Relaxed structures from a DFT study of interstitial O at the coincidence interface of tetragonal MoSi2(110) with O-terminated α-quartz SiO2(0001)

They can include metastable forms and reference structures, such as a clean host or a free molecule. Learned potentials proposed many of the starting structures, and made any amorphous part.

A slab (Mo47O85Si129, net moment 1.7 μB), relaxed in r2SCAN with the first 48 atoms held:
261
Lattice="13.5521 0 0 6.7438 11.755 0 0 0 35.76" pbc="T T F"
Si 11.735 5.017 15.068
Si 16.52 6.663 15.313
Si 7.005 3.799 15.428
Si 12.997 10.16 15.391
Si 10.858 0.272 15.528
Si 2.146 1.629 15.549
O 11.549 3.495 15.582
Si 7.978 8.313 15.636
O 16.354 5.294 16.173
O 13.618 8.91 16.209
O 2.365 0.235 16.319
O 11.591 6.006 16.345
O 16.378 7.924 16.29
O 7.434 2.557 16.372
O 6.739 5.064 16.422
O 17.234 10.795 16.534
O 12.468 11.173 16.567
O 11.331 1.356 16.683
O 1.94 2.75 16.739
O 8.478 7.139 16.692
O 7.2 9.367 16.652
Si 11.523 3.014 17.177
Si 16.282 5.297 17.862
Si 13.972 9.064 17.891
Si 16.12 10.508 17.946
Si 11.7 5.409 17.984
Si 7.162 2.565 18.054
Si 7.144 5.148 18.103
Si 9.457 6.569 18.131
Si 7.121 10.484 18.069
Si 11.685 10.558 18.084
Mo 9.457 11.721 18.245
Si 2.705 2.8 18.276
Mo 13.926 4.008 18.313
Mo 7.139 7.89 18.349
Mo 16.287 7.909 18.286
Mo 18.447 11.67 18.331
Mo 7.171 0.005 18.384
Mo 4.936 3.928 18.43
Mo 9.439 3.941 18.351
Si 13.987 6.564 18.393
Mo 11.673 7.933 18.424
Si 9.317 1.348 18.528
Si 4.974 1.372 18.454
Si 4.962 6.47 18.463
Si 9.544 9.224 18.472
Si 18.451 9.164 18.571
Si 13.327 1.708 18.715
O 4.018 2.94 6.503
O 4.985 1.685 6.69
O 5.43 7.737 6.85
O 13.775 0.625 6.862
O 8.918 5.312 6.886
O 11.011 8.504 6.966
O 15.115 11.374 7.109
O 15.072 5.351 7.187
O 7.623 11.169 7.709
Si 4.432 2.478 7.997
O 8.364 6.205 8.112
O 17.594 9.543 8.065
O 11.449 7.614 8.237
O 15.632 4.367 8.333
Si 5.093 8.264 8.332
Si 9.085 4.777 8.402
O 16.235 9.176 8.429
Si 13.543 0.547 8.46
Si 10.578 8.975 8.453
Si 15.375 10.636 8.484
Si 14.6 5.571 8.723
O 5.465 3.342 8.872
O 3.415 1.7 8.965
O 8.16 3.586 8.964
O 9.075 8.891 8.96
O 12.118 0.213 9.079
O 10.514 4.704 9.11
O 6.396 8.837 9.107
O 13.121 5.207 9.181
O 11.344 10.196 9.183
O 4.346 7.209 9.312
O 14.041 10.126 9.265
O 14.306 1.577 9.435
O 16.225 11.61 9.482
O 15.196 6.768 9.617
Si 6.767 3.545 9.796
Si 7.782 8.752 9.907
Si 11.768 5.089 10.046
Si 2.238 1.771 10.059
Si 12.686 10.219 10.106
Si 10.922 0.046 10.151
Si 16.657 7.013 10.31
O 6.63 4.956 10.572
O 7.829 7.36 10.73
O 6.85 2.322 10.843
O 2.296 3.209 10.777
O 11.477 6.479 10.828
O 7.868 9.997 10.948
O 10.85 1.415 11.001
O 12.665 11.579 10.991
O 2.45 0.577 11.139
O 11.97 3.874 11.103
O 3.409 5.645 11.135
O 12.579 8.934 11.084
O 17.997 10.536 11.126
O 16.548 8.271 11.333
Si 7.288 6.072 11.529
Si 6.498 1.087 11.807
Si 2.719 4.362 11.815
Si 12.04 7.619 11.831
Si 11.323 2.636 11.919
Si 8.5 11.104 11.93
Si 17.296 9.469 12.122
O 8.596 5.429 12.245
O 14.879 4.824 12.5
O 7.882 0.681 12.562
O 6.134 6.498 12.577
O 13.292 7.012 12.644
O 10.002 3.184 12.69
O 3.798 3.753 12.844
O 10.804 8.069 12.796
O 7.252 11.658 12.806
O 5.363 1.56 12.874
O 12.453 2.072 12.941
O 9.652 10.469 12.881
O 16.197 10.278 13.006
O 18.444 8.817 13.077
Si 9.337 4.507 13.334
Si 14.187 5.938 13.437
Si 15.329 11.478 13.645
Si 13.248 0.924 13.744
Si 4.568 2.669 13.743
Si 5.539 7.471 13.714
Si 10.365 9.305 13.742
O 10.548 5.352 14.017
O 15.357 6.734 14.197
O 8.23 4.089 14.431
O 13.206 5.149 14.446
O 11.714 9.811 14.478
O 14.146 10.862 14.54
O 12.171 0.048 14.615
O 9.581 0.607 14.608
O 4.424 6.691 14.581
O 6.829 7.839 14.639
O 14.325 1.654 14.709
O 3.458 1.942 14.671
O 5.636 3.469 14.653
O 9.278 8.84 14.868
Mo 1.569 1.972 20.506
Si 8.339 3.293 20.515
Si 12.816 3.397 20.531
Si 6.067 4.568 20.544
Si 10.572 4.593 20.462
Si 15.08 4.617 20.504
Si 10.584 7.218 20.543
Si 15.123 7.234 20.531
Si 8.278 8.501 20.545
Si 12.829 8.545 20.518
Si 8.318 11.126 20.501
Si 12.837 11.111 20.513
Si 17.316 11.125 20.496
Si 8.299 0.643 20.616
Si 3.799 0.655 20.554
Mo 6.056 1.977 20.628
Mo 10.599 1.964 20.6
Si 3.816 3.318 20.577
Mo 3.804 5.921 20.626
Mo 8.318 5.917 20.553
Mo 12.839 5.933 20.575
Si 6.075 7.205 20.589
Si 17.302 8.509 20.634
Mo 6.062 9.816 20.629
Mo 10.554 9.835 20.637
Mo 15.093 9.818 20.619
Si 12.84 0.564 20.672
Mo 2.677 0.042 22.83
Mo 11.726 0.031 22.838
Si 4.955 1.337 22.81
Si 9.481 1.345 22.807
Si 13.997 1.351 22.815
Si 2.67 2.641 22.814
Si 7.194 2.634 22.84
Si 11.711 2.647 22.833
Mo 4.933 3.944 22.849
Mo 9.456 3.945 22.819
Mo 13.971 3.942 22.804
Si 7.201 5.257 22.802
Si 11.712 5.259 22.812
Si 16.226 5.257 22.843
Si 9.424 6.544 22.78
Si 4.913 6.551 22.828
Si 13.954 6.56 22.789
Mo 11.699 7.859 22.826
Si 9.438 9.169 22.809
Si 13.964 9.176 22.79
Si 11.704 10.479 22.837
Si 16.198 10.461 22.803
Mo 7.209 0.03 22.863
Mo 7.177 7.862 22.855
Mo 16.217 7.86 22.872
Si 18.483 9.17 22.851
Si 7.176 10.461 22.853
Si 17.364 11.142 25.03
Si 3.8 0.656 25.069
Si 8.333 0.691 25.119
Si 12.866 0.707 25.074
Mo 1.567 1.984 25.063
Mo 6.068 1.98 25.111
Mo 10.604 2.001 25.101
Si 8.337 3.317 25.08
Si 12.836 3.273 25.144
Si 6.037 4.574 25.09
Si 10.567 4.58 25.082
Si 15.101 4.595 25.074
Mo 3.789 5.899 25.102
Mo 8.311 5.899 25.081
Mo 12.856 5.891 25.083
Si 6.043 7.218 25.132
Si 10.578 7.217 25.055
Si 15.094 7.232 25.103
Si 8.296 8.496 25.111
Si 12.812 8.502 25.065
Mo 6.029 9.813 25.111
Mo 10.565 9.813 25.05
Mo 15.072 9.83 25.085
Si 8.304 11.115 25.077
Si 12.837 11.137 25.142
Si 3.817 3.291 25.156
Si 17.366 8.531 25.174
Mo 11.752 0.011 27.221
Si 11.632 5.283 27.25
Mo 11.697 7.843 27.214
Si 16.227 10.611 27.157
Mo 9.408 11.707 27.212
Si 4.917 1.182 27.333
Si 13.979 1.305 27.34
Si 7.247 2.663 27.284
Mo 13.99 3.923 27.282
Mo 9.424 4.031 27.316
Si 7.072 5.262 27.265
Si 9.453 6.635 27.305
Mo 7.133 7.837 27.311
Mo 16.223 8.017 27.328
Si 9.474 9.146 27.324
Si 13.869 9.214 27.309
Si 7.19 10.389 27.323
Si 11.62 10.401 27.349
Mo 7.246 0.055 27.352
Si 9.556 1.458 27.398
Si 2.644 2.417 27.386
Mo 4.924 3.888 27.385
Si 16.207 5.483 27.357
Si 4.868 6.637 27.4
Si 13.884 6.53 27.452
Mo 11.832 2.76 28.011
Mo 18.463 9.296 27.974
Si 2.68 3.966 29.068
Si 15.291 9.704 29.144
Si 5.982 2.151 29.175
Si 8.366 5.701 29.157
Si 12.841 4.965 29.325
O 18.3 11.039 29.294
Si 11.252 0.887 29.566

A slab (Mo47O85Si129, net moment 1.8 μB), relaxed in r2SCAN with the first 48 atoms held:
261
Lattice="13.5521 0 0 6.7438 11.755 0 0 0 35.76" pbc="T T F"
Si 11.735 5.017 15.068
Si 16.52 6.663 15.313
Si 7.005 3.799 15.428
Si 12.997 10.16 15.391
Si 10.858 0.272 15.528
Si 2.146 1.629 15.549
O 11.549 3.495 15.582
Si 7.978 8.313 15.636
O 16.354 5.294 16.173
O 13.618 8.91 16.209
O 2.365 0.235 16.319
O 11.591 6.006 16.345
O 16.378 7.924 16.29
O 7.434 2.557 16.372
O 6.739 5.064 16.422
O 17.234 10.795 16.534
O 12.468 11.173 16.567
O 11.331 1.356 16.683
O 1.94 2.75 16.739
O 8.478 7.139 16.692
O 7.2 9.367 16.652
Si 11.523 3.014 17.177
Si 16.282 5.297 17.862
Si 13.972 9.064 17.891
Si 16.12 10.508 17.946
Si 11.7 5.409 17.984
Si 7.162 2.565 18.054
Si 7.144 5.148 18.103
Si 9.457 6.569 18.131
Si 7.121 10.484 18.069
Si 11.685 10.558 18.084
Mo 9.457 11.721 18.245
Si 2.705 2.8 18.276
Mo 13.926 4.008 18.313
Mo 7.139 7.89 18.349
Mo 16.287 7.909 18.286
Mo 18.447 11.67 18.331
Mo 7.171 0.005 18.384
Mo 4.936 3.928 18.43
Mo 9.439 3.941 18.351
Si 13.987 6.564 18.393
Mo 11.673 7.933 18.424
Si 9.317 1.348 18.528
Si 4.974 1.372 18.454
Si 4.962 6.47 18.463
Si 9.544 9.224 18.472
Si 18.451 9.164 18.571
Si 13.327 1.708 18.715
O 4.012 2.943 6.504
O 4.979 1.687 6.686
O 5.43 7.736 6.849
O 13.779 0.623 6.861
O 8.918 5.313 6.886
O 11.011 8.502 6.964
O 15.104 11.369 7.111
O 15.075 5.346 7.189
O 7.631 11.169 7.708
Si 4.434 2.481 7.995
O 8.367 6.207 8.112
O 17.598 9.544 8.063
O 11.454 7.615 8.236
O 15.635 4.366 8.338
Si 5.097 8.264 8.331
Si 9.088 4.781 8.403
O 16.24 9.177 8.433
Si 13.549 0.546 8.459
Si 10.584 8.977 8.451
Si 15.378 10.635 8.486
Si 14.604 5.572 8.724
O 5.473 3.345 8.863
O 3.423 1.704 8.97
O 8.166 3.59 8.969
O 9.082 8.893 8.965
O 12.126 0.21 9.081
O 10.52 4.709 9.107
O 6.402 8.837 9.102
O 13.125 5.211 9.184
O 11.353 10.199 9.176
O 4.352 7.212 9.315
O 14.051 10.123 9.279
O 14.312 1.579 9.432
O 16.231 11.615 9.475
O 15.201 6.771 9.614
Si 6.769 3.548 9.795
Si 7.786 8.753 9.907
Si 11.77 5.092 10.046
Si 10.927 0.046 10.15
Si 2.242 1.771 10.06
Si 12.689 10.222 10.107
Si 16.661 7.014 10.31
O 6.628 4.958 10.572
O 7.831 7.361 10.73
O 6.849 2.325 10.841
O 2.297 3.207 10.783
O 11.477 6.481 10.829
O 7.867 9.998 10.949
O 10.856 1.415 11.001
O 12.664 11.582 10.99
O 2.452 0.575 11.137
O 11.97 3.876 11.103
O 3.411 5.644 11.132
O 12.572 8.938 11.087
O 17.997 10.535 11.124
O 16.551 8.269 11.336
Si 7.286 6.074 11.528
Si 6.496 1.09 11.807
Si 2.718 4.365 11.816
Si 12.037 7.621 11.833
Si 11.323 2.638 11.919
Si 8.499 11.105 11.929
Si 17.296 9.47 12.123
O 8.593 5.43 12.247
O 14.875 4.831 12.494
O 7.878 0.685 12.564
O 6.132 6.503 12.574
O 13.289 7.018 12.648
O 10 3.185 12.686
O 10.8 8.07 12.797
O 7.249 11.662 12.801
O 5.358 1.566 12.869
O 12.451 2.077 12.944
O 3.791 3.76 12.852
O 9.649 10.47 12.884
O 16.195 10.282 13.001
O 18.442 8.821 13.082
Si 9.336 4.507 13.334
Si 14.185 5.941 13.437
Si 15.328 11.48 13.645
Si 13.247 0.927 13.744
Si 4.566 2.672 13.743
Si 5.538 7.474 13.714
Si 10.364 9.306 13.744
O 10.549 5.351 14.016
O 15.357 6.734 14.196
O 8.231 4.088 14.432
O 13.206 5.15 14.447
O 11.714 9.812 14.477
O 14.146 10.862 14.54
O 12.172 0.049 14.615
O 9.581 0.607 14.607
O 4.425 6.692 14.582
O 6.83 7.838 14.637
O 14.326 1.654 14.708
O 3.46 1.942 14.673
O 5.637 3.47 14.652
O 9.279 8.842 14.871
Mo 1.567 1.97 20.507
Si 8.337 3.29 20.512
Si 12.814 3.394 20.532
Si 6.066 4.567 20.54
Si 10.571 4.591 20.457
Si 15.076 4.616 20.505
Si 10.586 7.223 20.542
Si 15.122 7.237 20.521
Si 8.279 8.503 20.546
Si 12.828 8.548 20.519
Si 8.317 11.127 20.505
Si 12.835 11.112 20.517
Si 17.315 11.127 20.497
Si 8.298 0.643 20.62
Si 3.797 0.653 20.561
Mo 6.052 1.975 20.632
Mo 10.599 1.963 20.604
Si 3.813 3.315 20.572
Mo 3.803 5.919 20.621
Mo 8.319 5.918 20.551
Mo 12.837 5.933 20.568
Si 6.077 7.206 20.585
Si 17.303 8.514 20.623
Mo 6.066 9.821 20.629
Mo 10.552 9.837 20.641
Mo 15.091 9.823 20.624
Si 12.838 0.568 20.68
Mo 2.671 0.042 22.848
Si 4.951 1.332 22.829
Si 9.478 1.345 22.81
Si 13.992 1.354 22.826
Si 2.664 2.639 22.804
Si 7.188 2.63 22.842
Si 11.708 2.644 22.846
Mo 4.932 3.936 22.841
Mo 9.451 3.941 22.814
Mo 13.97 3.94 22.804
Si 7.2 5.253 22.789
Si 11.714 5.26 22.789
Si 16.223 5.253 22.832
Si 4.916 6.549 22.818
Si 9.428 6.55 22.766
Si 13.949 6.562 22.766
Mo 11.702 7.867 22.829
Mo 16.22 7.865 22.843
Si 9.44 9.175 22.819
Si 13.962 9.184 22.8
Si 18.49 9.176 22.831
Si 11.698 10.477 22.85
Si 16.2 10.469 22.82
Mo 7.203 0.035 22.87
Mo 11.723 0.03 22.853
Mo 7.179 7.862 22.855
Si 7.179 10.46 22.87
Si 10.553 4.595 25.032
Si 10.603 7.228 25.045
Si 15.099 7.235 25.007
Si 3.775 0.642 25.081
Si 8.329 0.693 25.138
Si 12.841 0.687 25.079
Mo 1.554 2 25.077
Mo 6.057 1.975 25.143
Mo 10.597 2.023 25.12
Si 3.805 3.288 25.144
Si 8.327 3.306 25.077
Si 6.024 4.569 25.062
Si 15.082 4.596 25.091
Mo 3.791 5.885 25.072
Mo 8.319 5.902 25.053
Mo 12.853 5.911 25.057
Si 6.059 7.208 25.134
Si 8.306 8.486 25.124
Si 12.831 8.524 25.105
Si 17.39 8.533 25.077
Mo 6.044 9.812 25.11
Mo 10.56 9.808 25.084
Mo 15.088 9.834 25.095
Si 8.285 11.11 25.126
Si 12.829 11.126 25.144
Si 17.36 11.144 25.087
Si 12.817 3.302 25.194
Si 13.92 1.536 27.226
Si 7.122 5.2 27.174
Si 11.661 5.218 27.176
Si 9.524 6.597 27.225
Mo 16.307 7.952 27.172
Mo 7.223 0.049 27.336
Mo 11.75 0.115 27.258
Si 4.821 1.157 27.291
Mo 4.908 3.907 27.333
Mo 9.455 4.015 27.267
Si 14.038 6.677 27.256
Mo 11.754 7.81 27.284
Si 16.282 10.65 27.271
Mo 9.314 11.698 27.3
Si 2.697 2.446 27.382
Si 7.278 2.631 27.413
Mo 13.954 4.069 27.363
Si 16.288 5.44 27.354
Si 4.931 6.574 27.395
Mo 7.206 7.708 27.355
Si 9.505 9.131 27.37
Si 7.107 10.197 27.389
Si 11.644 10.383 27.383
Si 9.518 1.428 27.45
Si 14.044 9.221 27.46
Mo 11.73 2.689 27.846
Mo 18.278 9.173 28.041
O 6.434 3.01 28.891
Si 0.345 0.088 29.048
Si 2.65 3.952 29.097
Si 8.302 5.927 29.078
Si 12.787 5.861 29.12
Si 6.124 1.344 29.287
Si 15.85 9.388 29.278

A slab (Mo47O85Si129, net moment 1.7 μB), relaxed in r2SCAN with the first 48 atoms held:
261
Lattice="13.5521 0 0 6.7438 11.755 0 0 0 35.76" pbc="T T F"
Si 11.735 5.017 15.068
Si 16.52 6.663 15.313
Si 7.005 3.799 15.428
Si 12.997 10.16 15.391
Si 10.858 0.272 15.528
Si 2.146 1.629 15.549
O 11.549 3.495 15.582
Si 7.978 8.313 15.636
O 16.354 5.294 16.173
O 13.618 8.91 16.209
O 2.365 0.235 16.319
O 11.591 6.006 16.345
O 16.378 7.924 16.29
O 7.434 2.557 16.372
O 6.739 5.064 16.422
O 17.234 10.795 16.534
O 12.468 11.173 16.567
O 11.331 1.356 16.683
O 1.94 2.75 16.739
O 8.478 7.139 16.692
O 7.2 9.367 16.652
Si 11.523 3.014 17.177
Si 16.282 5.297 17.862
Si 13.972 9.064 17.891
Si 16.12 10.508 17.946
Si 11.7 5.409 17.984
Si 7.162 2.565 18.054
Si 7.144 5.148 18.103
Si 9.457 6.569 18.131
Si 7.121 10.484 18.069
Si 11.685 10.558 18.084
Mo 9.457 11.721 18.245
Si 2.705 2.8 18.276
Mo 13.926 4.008 18.313
Mo 7.139 7.89 18.349
Mo 16.287 7.909 18.286
Mo 18.447 11.67 18.331
Mo 7.171 0.005 18.384
Mo 4.936 3.928 18.43
Mo 9.439 3.941 18.351
Si 13.987 6.564 18.393
Mo 11.673 7.933 18.424
Si 9.317 1.348 18.528
Si 4.974 1.372 18.454
Si 4.962 6.47 18.463
Si 9.544 9.224 18.472
Si 18.451 9.164 18.571
Si 13.327 1.708 18.715
O 4.025 2.935 6.503
O 4.992 1.68 6.696
O 5.43 7.738 6.85
O 13.778 0.622 6.864
O 8.921 5.308 6.887
O 11.015 8.502 6.967
O 15.115 11.376 7.111
O 15.07 5.353 7.187
O 7.626 11.168 7.713
Si 4.434 2.476 7.998
O 8.365 6.201 8.112
O 17.595 9.544 8.066
O 11.452 7.613 8.239
O 15.632 4.368 8.331
Si 5.093 8.264 8.332
Si 9.086 4.774 8.404
O 16.235 9.175 8.428
Si 13.544 0.546 8.462
Si 10.579 8.974 8.453
Si 15.376 10.635 8.485
Si 14.6 5.572 8.723
O 5.464 3.342 8.875
O 3.414 1.7 8.965
O 8.16 3.583 8.966
O 9.075 8.889 8.958
O 12.118 0.212 9.079
O 10.515 4.702 9.113
O 6.396 8.835 9.108
O 13.122 5.206 9.183
O 11.344 10.195 9.184
O 4.345 7.209 9.312
O 14.041 10.124 9.265
O 14.305 1.578 9.437
O 16.225 11.609 9.483
O 15.196 6.768 9.618
Si 6.767 3.547 9.798
Si 7.783 8.754 9.907
Si 11.768 5.09 10.048
Si 2.238 1.773 10.059
Si 12.687 10.22 10.106
Si 10.923 0.047 10.152
Si 16.657 7.013 10.311
O 6.633 4.96 10.569
O 7.831 7.365 10.735
O 6.848 2.327 10.849
O 2.296 3.213 10.773
O 11.476 6.481 10.827
O 7.87 10.003 10.943
O 10.852 1.418 10.999
O 12.667 11.581 10.987
O 2.45 0.582 11.142
O 11.97 3.877 11.107
O 3.41 5.647 11.138
O 12.58 8.936 11.087
O 17.998 10.538 11.129
O 16.548 8.273 11.332
Si 7.289 6.074 11.529
Si 6.499 1.087 11.809
Si 2.721 4.362 11.815
Si 12.04 7.619 11.831
Si 11.323 2.637 11.92
Si 8.5 11.106 11.929
Si 17.297 9.47 12.123
O 8.597 5.429 12.245
O 14.882 4.822 12.504
O 7.884 0.679 12.561
O 6.134 6.497 12.577
O 13.293 7.01 12.642
O 10.001 3.183 12.69
O 3.801 3.749 12.839
O 10.805 8.069 12.797
O 7.251 11.658 12.805
O 5.364 1.555 12.878
O 12.452 2.072 12.942
O 9.651 10.468 12.88
O 16.198 10.278 13.008
O 18.445 8.816 13.077
Si 9.337 4.507 13.334
Si 14.187 5.937 13.438
Si 15.33 11.478 13.646
Si 13.248 0.924 13.745
Si 4.569 2.667 13.742
Si 5.539 7.471 13.714
Si 10.365 9.305 13.742
O 10.549 5.351 14.017
O 15.357 6.735 14.197
O 8.23 4.089 14.431
O 13.206 5.15 14.447
O 11.713 9.812 14.478
O 14.146 10.863 14.54
O 12.171 0.047 14.615
O 9.581 0.608 14.608
O 4.424 6.691 14.581
O 6.829 7.838 14.639
O 14.325 1.653 14.709
O 3.458 1.943 14.671
O 5.637 3.469 14.653
O 9.278 8.841 14.868
Mo 1.567 1.972 20.508
Si 8.337 3.291 20.506
Si 12.818 3.397 20.53
Si 6.065 4.568 20.542
Si 10.573 4.595 20.456
Si 15.081 4.617 20.508
Si 10.585 7.221 20.543
Si 15.125 7.237 20.531
Si 8.279 8.503 20.545
Si 12.831 8.548 20.521
Si 8.315 11.127 20.504
Si 12.837 11.109 20.513
Si 17.317 11.124 20.501
Si 8.299 0.64 20.615
Si 3.796 0.655 20.553
Mo 6.054 1.975 20.622
Mo 10.603 1.961 20.595
Si 3.815 3.317 20.578
Mo 3.804 5.922 20.625
Mo 8.316 5.919 20.55
Mo 12.842 5.936 20.57
Si 6.074 7.207 20.588
Si 17.305 8.511 20.638
Mo 6.061 9.817 20.632
Mo 10.553 9.837 20.636
Mo 15.096 9.819 20.626
Si 12.839 0.567 20.681
Mo 2.671 0.043 22.833
Si 4.949 1.334 22.805
Si 9.481 1.343 22.802
Si 13.988 1.353 22.83
Si 2.666 2.64 22.815
Si 7.187 2.631 22.822
Si 11.716 2.651 22.825
Mo 4.932 3.942 22.844
Mo 9.455 3.948 22.791
Mo 13.974 3.943 22.799
Si 7.196 5.255 22.798
Si 11.718 5.264 22.795
Si 16.226 5.254 22.845
Si 4.914 6.548 22.826
Si 9.425 6.548 22.779
Si 13.958 6.564 22.786
Mo 11.7 7.865 22.821
Si 9.438 9.174 22.81
Si 13.972 9.18 22.806
Si 11.703 10.479 22.838
Si 16.204 10.466 22.822
Mo 7.207 0.028 22.859
Mo 11.73 0.023 22.857
Mo 7.175 7.868 22.854
Mo 16.223 7.862 22.877
Si 18.484 9.173 22.87
Si 7.173 10.462 22.86
Mo 10.595 2.015 25.048
Si 8.323 3.303 25.016
Si 10.573 4.593 25.023
Si 10.578 7.225 25.049
Si 3.787 0.655 25.065
Si 8.333 0.685 25.109
Si 12.84 0.714 25.117
Mo 1.551 1.993 25.073
Mo 6.055 1.977 25.095
Si 3.813 3.292 25.148
Si 6.046 4.571 25.101
Si 15.097 4.588 25.087
Mo 3.798 5.884 25.099
Mo 8.316 5.894 25.058
Mo 12.859 5.908 25.059
Si 6.049 7.195 25.119
Si 15.103 7.233 25.089
Si 8.302 8.501 25.095
Si 12.816 8.511 25.069
Mo 10.563 9.82 25.053
Mo 15.083 9.834 25.115
Si 8.287 11.131 25.09
Si 12.835 11.142 25.145
Si 17.371 11.156 25.1
Si 12.818 3.293 25.193
Si 17.37 8.527 25.179
Mo 6.035 9.818 25.162
Si 7.269 2.649 27.237
Mo 9.456 3.962 27.204
Si 11.645 5.284 27.219
Mo 11.689 7.85 27.212
Mo 9.385 11.721 27.222
Mo 7.241 0.067 27.346
Mo 11.731 0.127 27.302
Si 4.904 1.179 27.314
Si 9.554 1.418 27.316
Mo 13.998 3.995 27.319
Si 7.155 5.189 27.334
Si 16.179 5.469 27.348
Si 9.465 6.603 27.299
Mo 7.152 7.798 27.264
Mo 16.203 7.989 27.321
Si 9.459 9.138 27.319
Si 13.877 9.241 27.342
Si 11.609 10.405 27.344
Si 16.279 10.631 27.279
Si 13.976 1.392 27.37
Si 2.646 2.442 27.357
Mo 4.933 3.859 27.396
Si 4.891 6.533 27.419
Si 13.9 6.593 27.38
Si 7.238 10.378 27.514
Mo 18.497 9.122 27.737
Mo 11.717 2.775 27.932
O 19.529 10.659 28.662
Si 6.031 2.096 29.138
Si 2.717 3.957 29.072
Si 15.349 9.602 29.186
Si 12.795 5.201 29.333
Si 8.508 5.617 29.253
Si 10.558 4.29 29.535
